{"compound": "a-SiO2 with 4.1 OH/nm²", "system": "etch step (*O)3Si(OH) + HF(g) → (*O)2SiF(OH) + *OH (HF breaking the Si-O back bond, with a neighbouring group of the surface as the proton's relay), initial Si site coordination: 4 O at 1.60/1.63/1.64/1.64 Å, A_cell = 1.45 nm²", "method": "HSE06-D3(BJ)//r²SCAN+rVV10", "remark": "r2SCAN+rVV10 missed its lab check on barriers; a higher saddle may lie on the way; a lower path may exist; one patch of a glass that a learned potential made; one site of one small amorphous model; the saddle covers only a later part of the step; the surface is metastable, as it has a lower form", "activation barrier (from the adsorbed state) [eV]": 2.49, "transition-state energy (relative to the separated reactants) [eV]": 1.92}
{"compound": "otherwise H-covered Si(110)", "system": "reaction SiH3Cl(g) → SiH2Cl* + H* (dissociative adsorption) at two bonded surface atoms (bare Si and bare Si), 1.25 nm² cell", "method": "HSE06-D3(BJ)//r²SCAN+rVV10", "remark": "r2SCAN+rVV10 missed its lab check on barriers", "activation barrier (from the adsorbed state) [eV]": 0.19, "transition-state energy (relative to the separated reactants) [eV]": -0.37, "reverse barrier [eV]": 2.15, "overall barrier (largest rise from any state to a later one) [eV]": 0.19}
{"compound": "hydroxyl-terminated β-Ga2O3(010), 5.8 terminal OH and 5.8 bridging OH per nm²", "system": "reaction (O)2GaMe* + H2O → (O)2Ga(OH)* + CH4 (co-reactant's ligand exchange; following O-H* + GaMe3 → O-GaMe2* + CH4 and then O-H* + O-GaMe2* → (O)2GaMe* + CH4; the grafted Ga is bonded to two O and two OH of the surface), slab model with a 1.37 nm² lateral cell", "method": "r²SCAN+rVV10", "remark": "this method missed its lab check on barriers; a higher saddle may lie on the way; a lower path may exist; the barrier may be largely the molecule's release from another site", "activation barrier (from the adsorbed state) [eV]": 1.48, "transition-state energy (relative to the separated reactants) [eV]": 0.26, "reverse barrier (from the adsorbed products) [eV]": 1.04}
{"compound": "Si0.5Ge0.5(100) 2×1 with a single H bonded to each dimer atom", "system": "etch step (*Si)2(*SiH)GeH + HF(g) → (*Si)(*SiH)GeHF + *SiH (HF breaking the Ge-Si back bond), Ge site with initial d(Ge–H) = 1.54 Å and d(Ge–Si) = 2.40, 2.41, 2.44 Å, 1.22 nm² supercell", "method": "ωB97M-V//r²SCAN+rVV10", "remark": "r2SCAN+rVV10 missed its lab check on barriers; a lower path may exist; one random arrangement of the alloy", "activation barrier (from the adsorbed state) [eV]": 2.08, "transition-state energy (relative to the separated reactants) [eV]": 1.87, "reverse barrier [eV]": 1.59, "overall barrier (largest rise from any state to a later one) [eV]": 2.08}
{"compound": "(0001)-oriented β-Si3N4 capped with F and NH at respective areal densities of 6.0 and 6.0 per nm²", "system": "etch step (*N)2(*NH)SiF + CHF3(g) → (*N)2SiF2···*NH(CHF2) (CHF3 adding across the Si-N back bond (to *NH)), simulation box with 1.50 nm² in-plane area", "method": "r²SCAN+rVV10", "remark": "this method missed its lab check on barriers", "activation barrier (from the adsorbed state) [eV]": 3.65, "transition-state energy (relative to the separated reactants) [eV]": 3.30, "reverse barrier [eV]": 0.50, "overall barrier (largest rise from any state to a later one) [eV]": 3.65}
{"compound": "hydroxylated MgO (111) surface carrying 13.1 bridging OH per square nanometre", "system": "reaction O-H* + MgCp2 → O-Mg(C5H5)* + CpH (first ligand exchange), slab model with a 0.91 nm² lateral cell", "method": "ωB97M-V//r²SCAN+rVV10", "remark": "r2SCAN+rVV10 missed its lab check on barriers; a higher saddle may lie on the way; crowded by its periodic images", "activation barrier (from the adsorbed state) [eV]": 1.05, "transition-state energy (relative to the separated reactants) [eV]": -0.45, "reverse barrier (from the adsorbed products) [eV]": 0.84, "overall barrier (largest rise from any state to a later one, desorption included) [eV]": 1.05}
{"compound": "hydroxylated anatase TiO2(001), with 4.7 terminal OH per nm²", "system": "reaction O-H* + ZnEt2 → O-ZnEt* + C2H6 (first ligand exchange), 1.28 nm² cell", "method": "r²SCAN+rVV10", "remark": "this method missed its lab check on barriers", "activation barrier (from the adsorbed state) [eV]": 0.29, "transition-state energy (relative to the separated reactants) [eV]": -0.43, "reverse barrier (from the adsorbed products) [eV]": 1.67, "overall barrier (largest rise from any state to a later one, desorption included) [eV]": 0.29}
{"compound": "Ge(100)-(2×1), with one H on each dimer atom", "system": "etch step (*Ge)2(*GeH)GeH + HBr(g) → (*Ge)2GeHBr + *GeH2 (HBr breaking the Ge-Ge dimer bond), 1.28 nm² cell", "method": "rev-vdW-DF2//r²SCAN+rVV10", "remark": "r2SCAN+rVV10 missed its lab check on barriers; a lower path may exist", "activation barrier (from the adsorbed state) [eV]": 1.05, "transition-state energy (relative to the separated reactants) [eV]": 0.88, "reverse barrier [eV]": 1.57, "overall barrier (largest rise from any state to a later one) [eV]": 1.05}
{"compound": "(100) facet of HfF4", "system": "ligand transfer F* + TiCl4 → Cl* + TiFCl3, which hands Cl to a top Hf atom (originally bonded to 6 F), periodic surface cell, 1.52 nm² in area", "method": "r²SCAN+rVV10", "remark": "this method missed its lab check on barriers; a higher saddle may lie on the way; a lower path may exist; the saddle may be that of another motion", "activation barrier (from the adsorbed state) [eV]": 0.44, "transition-state energy (relative to the separated reactants) [eV]": -0.60, "reverse barrier (from the adsorbed products) [eV]": 0.08, "overall barrier (largest rise from any state to a later one, desorption included) [eV]": 1.07}
{"compound": "Si44N62H26 supercell representing amorphous SiN:H with 20 at% H", "system": "reaction Si-N + NH3 → Si-NH2 + H-N of one molecule with one Si-N bond, at the bond with the lowest TS energy found", "method": "rev-vdW-DF2 on r²SCAN+rVV10 geometries", "remark": "barely checked against measurements; the glass is a bond-switching model; probably about 0.2 eV too low, to judge by coupled cluster on molecules", "activation barrier (from the molecule's lowest state beside the bond) [eV]": 0.74}
{"compound": "a-Al2O3 (7.2 OH/nm²)", "system": "reaction Hf(NEtMe)4 → Hf(NEtMe)3* + NEtMe* (Hf(NEtMe)4 = tetrakis(ethylmethylamido)hafnium), 2.22 nm² of surface per supercell", "method": "rev-vdW-DF2//r²SCAN+rVV10", "remark": "r2SCAN+rVV10 missed its lab check on barriers; includes a surface proton's move; one patch of a glass that a learned potential made; the slab has a lower form", "activation barrier (from the adsorbed state) [eV]": 0.88}
{"compound": "pristine GaN(11-20)", "system": "reaction GeH4(g) → GeH3* + H* (dissociative adsorption; GeH3 goes to the Ga atom and H to the N atom) at two bonded surface atoms (bare Ga and bare N), simulation box cross-sectional area: 1.14 nm2", "method": "r²SCAN+rVV10", "remark": "this method missed its lab check on barriers", "activation barrier (from the adsorbed state) [eV]": 0.70, "transition-state energy (relative to the separated reactants) [eV]": 0.14, "reverse barrier [eV]": 1.89, "overall barrier (largest rise from any state to a later one) [eV]": 0.70}
{"compound": "amorphous La2Si2O7", "system": "reaction Si-O + H2O → Si-OH + H-O of one molecule with one Si-O bond, mean over 3 typical bonds", "method": "r²SCAN+rVV10", "remark": "barely checked against measurements; a learned potential made the glass; probably about 0.2 eV too low, to judge by coupled cluster on molecules; the search is unsure in glasses with a metal; at some sites the attacked bond doesn't fully break; a higher saddle may lie on the way; at some sites a higher saddle may lie on the way; at some sites it includes the molecule's move from another atom, where it may react more easily", "activation barrier (from the molecule's lowest state beside the bond) [eV]": 1.34}
{"compound": "bare TiN(100)", "system": "reaction Mo(PhEt)2 → Mo(PhEt)* + PhEt* (Mo(PhEt)2 = bis(ethylbenzene)molybdenum) at a full inhibitor layer of butanal (bound by butanal → C4H7O* + ½ H2; 5.6 per nm²), 1.78 nm² cell", "method": "optB88-vdW//r²SCAN+rVV10", "remark": "not checked against measurements; a structure isn't fully relaxed; a surface atom is drawn up, over an unknown barrier; from a constrained structure, not a true saddle; its electronic state is in doubt; the inhibitors move aside, over an unknown barrier", "activation barrier (from the adsorbed state) [eV]": 8.14}
{"compound": "amorphous sp²-bonded BN", "system": "reaction B-N + NH3 → B-NH2 + H-N of one molecule with one B-N bond, at one 1.47 Å bond picked as typical, with the attacked B bonded to 3 N, and the leaving N to 3 B at angles of 110° and 122° to the bond", "method": "r²SCAN+rVV10", "remark": "barely checked against measurements; the glass is a bond-switching model; other bonds change too; probably about 0.2 eV too low, to judge by coupled cluster on molecules; includes the molecule's move from another atom, where it may react more easily; the attacked bond doesn't fully break", "activation barrier (from the molecule's lowest state beside the bond) [eV]": 2.25}
{"compound": "a-InGaZnO4 with 6.9 OH/nm²", "system": "etch step HCl(g) → Cl (on 1 Ga) + H (on 1 O) (HCl splitting its H-Cl bond, starting over Zn and O), periodic surface cell, 1.16 nm² in area", "method": "r²SCAN+rVV10", "remark": "not checked against measurements; no saddle was found; one patch of a glass that a learned potential made; the surface is metastable, as it has a lower form", "activation barrier (from the start of the path) [eV]": 0.00}
{"compound": "Co (0001), bare", "system": "reaction C6H17N2Si* + H2O → SiMe2(NMe2)2 + OH* at a full inhibitor layer of bis(dimethylamino)dimethylsilane (bound by SiMe2(NMe2)2 → SiC6H17N2* + ½ H2; 0.7 per nm²), 1.47 nm² of surface per supercell", "method": "RPBE//r²SCAN+rVV10", "remark": "r2SCAN+rVV10 missed its lab check on layers' densities and losses", "activation barrier (from the adsorbed state) [eV]": 1.18, "transition-state energy (relative to the separated reactants) [eV]": 1.19, "reaction energy (from the separated reactants to the adsorbed products) [eV]": -0.46, "reaction energy (from the separated reactants to the separated products) [eV]": -1.50, "desorption energy of the gaseous product [eV]": -1.04}
{"compound": "Cu(100) with 3.9 F per nm² on its terrace", "system": "etch step *CuF + *F → CuF2(g) (the Cu is an adatom, and takes F from the terrace), 1.01 nm² cell", "method": "r²SCAN+rVV10", "remark": "not checked against measurements; a higher saddle may lie on the way", "activation barrier [eV]": 0.22, "reverse barrier (from the adsorbed products) [eV]": 0.40}
{"compound": "4H-SiC(000-1) with single-bilayer steps and hydrogen passivation everywhere but the reaction site", "system": "reaction PH3(g) → PH2* + H* (dissociative adsorption; PH2 goes to the Si atom and H to the C atom) at an atom of a step's edge and a top atom bonded to it (bare Si and bare C), slab model with a 2.62 nm² lateral cell", "method": "HSE06-D3(BJ)//r²SCAN+rVV10", "remark": "r2SCAN+rVV10 missed its lab check on barriers", "activation barrier (from the adsorbed state) [eV]": 0.63, "transition-state energy (relative to the separated reactants) [eV]": -0.37, "reverse barrier [eV]": 2.75}
{"compound": "Mo native oxide, modeled as a-MoO3 with 4.1 OH/nm²", "system": "reaction butanal → C4H7O* + H* (as an enolate), 1.46 nm² of surface per supercell", "method": "r²SCAN+rVV10", "remark": "this method missed its lab check on barriers; one patch of a glass that a learned potential made", "activation barrier (from the adsorbed state) [eV]": 1.39, "transition-state energy (relative to the separated reactants) [eV]": 0.32}
{"compound": "clean (110) surface of GaAs", "system": "reaction Zn(CH3)2(g) → ZnCH3* + CH3* (dissociative adsorption; ZnCH3 goes to the As atom and CH3 to the Ga atom) at two top atoms that surface each other across a trough (bare Ga and bare As), slab model with a 1.35 nm² lateral cell", "method": "RPBE//r²SCAN+rVV10", "remark": "r2SCAN+rVV10 missed its lab check on barriers", "activation barrier (from the adsorbed state) [eV]": 0.09, "transition-state energy (relative to the separated reactants) [eV]": 0.33, "reverse barrier [eV]": 0.30, "overall barrier (largest rise from any state to a later one) [eV]": 0.33}
{"compound": "a-HfO2 (6.7 OH/nm²)", "system": "reaction O-H* + Hf(NEtMe)4 → O-Hf(NEtMe)3* + HNEtMe (Hf(NEtMe)4 = tetrakis(ethylmethylamido)hafnium) at a full inhibitor layer of aniline (bound by aniline + OH* → C6H6N* + H2O; 4.2 per nm²), 1.19 nm² of surface per supercell", "method": "r²SCAN+rVV10", "remark": "not checked against measurements; a surface atom is drawn up, over an unknown barrier; an unconfirmed saddle; crowded by its periodic images; one patch of a glass that a learned potential made", "activation barrier (from the adsorbed state) [eV]": 2.22}
{"compound": "Ru (0001), bare", "system": "reaction MoO2Cl2 → MoOCl* + O* + Cl* (in which further bonds part too), 1.01 nm² of surface per supercell", "method": "optB88-vdW//r²SCAN+rVV10", "remark": "r2SCAN+rVV10 missed its lab check on barriers; a higher saddle may lie on the way; the adsorbed molecule has a nearly broken bond; the saddle may be that of another motion", "activation barrier (from the adsorbed state) [eV]": 0.51}
{"compound": "H-terminated Si(001)-(2×1) with a subsurface Sb neighbour (one atom, just below the reaction site)", "system": "reaction H* + H* → H2(g) (recombinative desorption) at neighbouring atoms of two dimers in one row (Si-H and Si-H), slab model with a 2.36 nm² lateral cell", "method": "rev-vdW-DF2//r²SCAN+rVV10", "remark": "r2SCAN+rVV10 missed its lab check on barriers; its electronic state is in doubt", "activation barrier [eV]": 1.42, "reverse barrier (from the adsorbed products) [eV]": 0.34}
{"compound": "uncovered (010) face of NiSi in the Pnma axis convention where b is the smallest lattice constant", "system": "etch step CF4(g) → CF3 (on 1 Ni) + F (on 1 Si) (CF4 breaking its C-F bond), periodic surface cell, 1.13 nm² in area", "method": "r²SCAN+rVV10", "remark": "not checked against measurements; the surface is metastable, as it has a lower form", "activation barrier (from the adsorbed state) [eV]": 1.16, "transition-state energy (relative to the separated reactants) [eV]": 0.97, "reverse barrier [eV]": 2.74, "overall barrier (largest rise from any state to a later one) [eV]": 1.16}
{"compound": "phosphosilicate glass with one P to eight Si (modelled as Si32P4O74)", "system": "reaction P-O + H2 → P-H + H-O of one molecule with one P-O bond, at the bond with the lowest transition state found", "method": "r²SCAN on r²SCAN+rVV10 geometries", "remark": "barely checked against measurements; the glass is a bond-switching model; probably about 0.2 eV too low, to judge by coupled cluster on molecules; a higher saddle may lie on the way; the H passes by way of another atom", "activation barrier (from the molecule's lowest state beside the bond) [eV]": 2.09}
{"compound": "clean Si0.25Ge0.75(001)-2×1", "system": "reaction PH3(g) → PH2* + H* (dissociative adsorption) at the two atoms of one dimer (bare Si and bare Si), 2.51 nm² cell", "method": "RPBE//r²SCAN+rVV10", "remark": "r2SCAN+rVV10 missed its lab check on barriers; one random arrangement of the alloy", "activation barrier (from the adsorbed state) [eV]": 0.69, "transition-state energy (relative to the separated reactants) [eV]": 0.03, "reverse barrier [eV]": 1.70}
{"compound": "bare ZrN(100)", "system": "etch step *NH + HBr(g) → Br (on 1 Zr) + *NH-H (HBr splitting its H-Br bond; once the site has reacted with 1 HBr), 1.36 nm² cell", "method": "RPBE//r²SCAN+rVV10", "remark": "not checked against measurements; a barrierless path may exist; its electronic state is in doubt", "activation barrier (from the adsorbed state) [eV]": 0.45, "transition-state energy (relative to the separated reactants) [eV]": 0.18, "reverse barrier [eV]": 2.03}